Simulation summary

* Sn₂CGe in P3m1, #156: PBE+D3 (remark: doubtful) density of states within about 0.2 eV of the Fermi energy 0.209 states/eV per atom
* Ti₂PtAl₅ in P2, #3: DFT (PBE) (remark: doubtful: it includes the strain energy of another functional's geometry) ΔH_f -0.38 eV atom⁻¹
* dhcp La in P63/mmc: RPBE (remark: doubtful) mean carrier speed at the Fermi energy 2.450 10⁵ m/s
* Sc₂SeTe₂ in R3m, #160: DFT-LDA (remark: without LO-TO splitting) highest phonon wavenumber at q = 0 (without LO–TO splitting) 262 cm^-1
* GeSi₄C₄Sn in R3m, #160, biaxially strained by -0.8% in the (0001) plane: DFT (PBE) unit-cell parameter a 3.270 angstrom, lattice parameter c 42.66 angstrom, ρ_calc 4.435 g/cm³, mean distance to the closest neighbouring atom 1.964 angstrom, shortest Si–neighbor distance in the first coordination shell 1.846 angstrom, maximum first-shell Si–neighbour separation r_max 1.980 angstrom
* 2H-AuAlO₂, biaxially strained by +1% in the (0001) plane: HSE06@PBE calculated direct gap E_g,dir 2.512 eV
* HfTiS₄ in I-4m2, #119, pressurized to 5 GPa: DFT (PBE) cell volume per atom 19.9 Å3/atom
* Ti₂Sn₂WSe₁₀, two-dimensional (2D) nanosheet: DFT (PBE) work function φ 5.41 eV
* YMn2O4 in C2/c, -1% biaxial strain in the (001) plane: DFT (PBE) (remark: not the ground state) magnetic moment 1.29 μ_B/atom
* Sc₂InN₃ in P-3m1, #164: hybrid DFT (HSE06) calculated direct gap E_g,dir 3.375 eV
* MgSc6HfO12 in C2, -1.5% biaxial strain in the (001) plane, other dimensions held: DFT (PBE) direction-averaged hole mass m_h (harmonic mean) 3.040 m0, strain energy E_s -9.288 meV/atom, average in-plane stress (σ_xx + σ_yy)/2 (tensile > 0) -0.006 GPa
* Sr₂CaCl₆ in I4/mmm, #139: DFT (PBE) direction-averaged hole mass m_h (harmonic mean) 2.239 m0
* Hg₂PbP₂ in P-4m2, #115, pressurized to 6 GPa: DFT (PBE) cell volume per atom 22.1 Å3/atom
* Nb₄AsP₃ in C2, #5, biaxially strained by -3% in the (001) plane: DFT-LDA cell volume per atom 15.0 Å3/atom
* TiV₂ in Fd-3m, #227: DFT (PBEsol) calculated E_gap 0.00 eV
* titanium disulfide in P-3m1, #164, biaxially strained by +2.4% in the (0001) plane: LDA (VWN) mean carrier speed at the Fermi energy 2.979 10⁵ m/s